Pt3AuZn2 in P4/mmm by r2SCAN → ρ × λ (worst axis) 10.2 ×10⁻¹⁶ Ω m²